First-principles data

Q: What does r²SCAN give for trigonal Y2TeO6 in P321?
A: The E_form is -2.78 eV/atom.

Q: What does r²SCAN give for monoclinic Nd4Si2PO8Cl in P2_1/m?
A: The E_form is -3.20 eV/atom.

Q: What does r²SCAN give for trigonal Bi2Zn3B7N7 in P3?
A: The E_form is -0.91 eV/atom.

Q: What does HSE give for monoclinic Rb2(SH)(SeH) in Pm?
A: The E_form is -0.81 eV/atom.